1. amorphous InGaZnO4 generated with a cooling rate of 3 K/ps, O atom (bonded to 1 Ga and 2 Zn; to 2 Ga and 2 Zn without the defect; 2.97 Å from the defect) at interstitial H (charge +1; as a hydroxyl; nearest metals In at 2.6 Å, Zn at 2.6 Å, In at 2.6 Å, Ga at 2.7 Å and Zn at 2.9 Å): r2SCAN meta-GGA (remark: such values missed their lab check; a learned potential made the glass; includes a lasting rearrangement of the glass) ¹⁷O quadrupole coupling C_Q (eQV_zz/h) 3.18 MHz, electric-field-gradient (EFG) asymmetry η 0.55
2. a-HfO2 functionalized with OH at 6.7 groups/nm², Si atom (in C3H9Si; bonded to 3 C, and to O of the surface) of the adsorbed product of the step O-H* + SiMe3(NMe2) → O-SiMe3* + HNMe2, surface coverage 0.84 nm⁻²: r2SCAN ΔSCF on r2SCAN+rVV10 geometries (remark: its lab check passed, but had no case like this; one small patch, and a learned potential made the glass; the product may have lower forms) Si 2p3/2 binding energy (referenced to the vacuum level of the adsorbate-free surface, calibrated to one measured line) 105.13 eV
3. α-quartz SiO2, substitutional P on the O site (P_O), net magnetization 1 μB (q = +2), 2 μB (q = +1), metastable geometry for q = +1: HSE06 hybrid DFT (remark: it has rearranged away from the named sites; such values missed their lab check) reorganization energy in charge state +2, from the optimized geometry of charge state +1 1.79 eV, reorganization energy in charge state +1, from the optimized geometry of charge state +2 3.27 eV
4. gas-phase reaction Sb(NEt2)3 → Sb(NHEt)(NEt2)2 + C2H4: PBE0-D3(BJ) magnitude of the imaginary vibrational frequency at the first-order saddle point 809 cm-1, r‡(C···H), breaking 1.736 angstrom, r‡(N···C), breaking 1.542 angstrom, length of the incipient N-H bond at the first-order saddle point 1.129 angstrom
5. [SnCl2(OH)2]²⁻ anion in water, seesaw-shaped, spin multiplicity 1: ωB97M-V/SMD//B3LYP-D4 with no outer waters Sn–Cl Wiberg bond index (min) 0.28, Sn–Cl Wiberg bond index (highest value) 0.45, Sn-OH bond order (Wiberg) 0.56
6. trilayer MoS2/MoS2/WS2 (AbA/BaB/AbA, bottom layer first), site order bottom to top, uppercase = anion, coherently strained layers: r2SCAN+rVV10 (remark: not checked against measurements) CBM weight on layer 2 from the bottom 100 %, CBM weight on layer 3 from the bottom 0.00 %
7. bare Cu(111) slab, iodoethane adsorbed, 0.88 nm² periodic slab model: RPBE//r2SCAN+rVV10 (remark: not checked against measurements) non-dissociative adsorption energy (negative if bound) 0.19 eV
8. rutile TiO2 (space group P42/mnm), H interstitial paired with the H interstitial (H_i–H_i), charge +1, spin 1/2, about C1 symmetry, nucleus: O with 3 Ti at 1.85 to 2.04 Å, 2.04 Å from the atom with the most spin: DD-PBE0 on HSE06 geometries (remark: this charge is never the stable one; the sign means little, as η is near 1) ¹⁷O quadrupolar coupling constant C_Q -1.28 MHz
9. MoF4Cl + Cl⁺ + 2e⁻ channel in the electron ionization of gas-phase MoF4Cl2: PBE0-D3(BJ)//ωB97X-D3(BJ) (remark: not checked against measurements) thermodynamic energy threshold E_thr at 0 K 14.77 eV
10. an isolated pair of neutral Mg and Cu atoms, lowest electronic state found, spin-unrestricted: scalar-relativistic r2SCAN N_α − N_β at R = 1.2 Å 1, N_α − N_β at R = 1.3 Å 1, N_α − N_β at R = 1.4 Å 1, N_α − N_β at R = 1.5 Å 1, N_α − N_β at R = 1.6 Å 1, N_α − N_β at R = 1.8 Å 1
11. water-solvated [NiF(OH)(H2O)4] complex, spin-1 octahedral complex: ωB97M-V/SMD//B3LYP-D4 with 12 explicit outer waters intrinsic atomic orbital charge summed over the explicit outer waters 0.02 e
12. amorphous In-Ga oxide (In:Ga = 1:2), In atom (neighbours O at 2.05, 2.05, 2.07 and 2.16 Å; nearest metal Ga at 3.15 Å; 2.72 Å from the defect) at an O vacancy (charge +1; the missing O was bonded to 2 In and 1 Ga; nearest metals Ga at 1.9 Å, In at 2.7 Å, Ga at 3.0 Å, Ga at 3.2 Å and In at 3.2 Å): LAK on r2SCAN geometries (remark: a learned potential made the glass; it may ionize in a larger cell; this form is never the stable one in HSE06) s-projected atomic spin population (PAW sphere) 0.001 electrons, n_p↑ − n_p↓ within the atomic PAW sphere -0.001 electrons, d spin density integrated over the atom's PAW sphere 0.001 electrons
13. gas-phase dissociation 1-C4H8⁺ → allyl + CH3⁺, parent molecule: 1-butene, allyl: allyl radical: ωB97M-V//ωB97X-D3(BJ) (remark: not checked against measurements) reaction energy for dissociation at 0 K 3.62 eV
14. pyrite-type PtSb2, geometry optimized at the r²SCAN level: DFT (PBEsol) (remark: it has a gap, or nearly one, in some functional, so may be no metal) ballistic conductance per unit area across the (001) plane 0.0540 ×10¹⁵ S/m², ballistic conductance per unit area across the (110) plane 0.0529 ×10¹⁵ S/m², ballistic conductance per unit area across the (111) plane 0.0529 ×10¹⁵ S/m²
15. intermetallic IrAl (space group Pm-3m), free-standing 1.56 nm diameter [111] nanowire, 74-atom Al37Ir37 repeat unit: r2SCAN meta-GGA (remark: this method missed its lab check on elements' work functions) WF 5.05 eV
16. silicon impurity at the CSL Σ7 (21-30)[0001] symmetric tilt boundary in close-packed hexagonal ruthenium, Γ = 1/0.61 atoms/nm²: RPBE (remark: only its sign in r2SCAN was checked against measurements; the host has moments that may be an artifact) free-surface minus interface segregation energy per solute atom (Rice-Wang, negative = embrittling), with the solute at its as-cleaved surface site -0.12 eV
17. gaseous Ta(OH), name: hydroxotantalum: ωB97X-D3(BJ) ω_1 (harmonic, 3 modes in ascending order) 112 cm-1, ω_2 (harmonic, 3 modes in ascending order) 777 cm-1, ω_3 (harmonic, 3 modes in ascending order) 4000 cm-1
18. C1 Si1 (space group P63mc), double Shockley stacking fault (6,2) on (0001), 4H polytype, Zhdanov notation read towards the Si face: PBEsol on r2SCAN geometries (remark: not checked against measurements) planar fault energy 20.0 mJ/m²
19. molybdenum silicide MoSi2 (space group I4/mmm), free-standing 1.81 nm thick (110) film, slab of 8 atomic layers, ordered F adlayer (5.6 atoms/nm²) on the top surface, 300 K, transport along [1-1-1]: PBEsol on rescaled r2SCAN geometries (remark: not checked against measurements) ballistic conductance per unit width 6.19 G₀/nm, Sharvin conductance per unit area 0.266 ×10¹⁵ S/m², ballistic G/A as a fraction of the bulk value 1.71, conductivity ratio σ/σ_bulk assuming equal, constant relaxation times 0.931, ballistic conductance ratio G/G_clean (same crystallographic direction) 0.848
20. hydroxylated wurtzite ZnO(0001) surface with 5.6 OH per nm² in bridge sites, Cl atom (in AlCl2; bonded to Al, and to Zn of the surface) of the adsorbed product of the step O-H* + AlCl3 → O-AlCl2* + HCl, surface coverage 0.92 nm⁻²: PBEsol ΔSCF on r2SCAN+rVV10 geometries (remark: not checked against measurements; the slab has an unscreened polarization field; the product may have lower forms) ΔE_B(Cl 2p3/2) relative to Al-bonded Cl in AlCl3 gas -3.80 eV
21. gaseous Fe(C5H4Me)2, from the crystal with space group P21/c, 4 formula units per primitive cell: rev-vdW-DF2 permanent dipole moment 0.50 D, average iron–carbon bond length 2.035 angstrom
22. NH2/NH-terminated β-Si3N4(0001) (6.0 NH2 nm⁻², 6.0 NH nm⁻²), band of the antisymmetric N-H stretch of weakly hydrogen-bonded NH2 bonded to Si (one mode per cell) at the reacting site after the step N-H* + SiMe2(NMe2)2 → N-SiMe(NMe2)2* + CH4, slab model with a cell area of 1.5 nm²: r2SCAN+rVV10 (remark: not checked against measurements; the product may have lower forms) I_IR per cell (E ⊥ surface) 19 km/mol
23. amorphous In-Zn oxide (In:Zn = 1:3), Zn atom (bonded to 4 O; 3.84 Å from the defect) at an O vacancy (charge 0; the missing O was bonded to 2 In and 2 Zn; nearest metals Zn at 1.6 Å, In at 2.0 Å, Zn at 2.2 Å, In at 2.6 Å and Zn at 2.7 Å): LAK on r2SCAN geometries (remark: such values missed their lab check; a learned potential made the glass; it may ionize in a larger cell) ⁶⁷Zn quadrupole coupling constant (C_Q) 15.4 MHz
24. surface reaction MoO(CH3)Cl2_ads → Mo(CH3)Cl2_ads + O_ads on single-crystal Mo(110): RPBE//rev-vdW-DF2 (remark: a bond is so stretched that an adsorbate may be little more than its pieces; an earlier saddle may be higher; further bonds break past the saddle) activation energy (E_a) relative to the adsorbed reactant state 0.27 eV